crystal	system	method	remark	adsorption energy (negative if bound) [eV]
Si(nPr)(OMe)3 adsorbed on α-cristobalite SiO2(101) with 4.9 single silanols per nm²	coverage 0.61 × 10¹⁴ cm⁻², molecular state	HSE06-D3//r2SCAN+rVV10	the same calculation in r2SCAN+rVV10 missed its lab check	-1.16